Calculated properties

## TlIn2RbSe4 [P-6m2, hexagonal]
vdW-DF-cx results
computed min. direct gap: 0.971 eV

## BiAsSe3 [R3m, rhombohedral], at 2 gigapascals
r²SCAN+rVV10 results
computed min. direct gap: 0.408 eV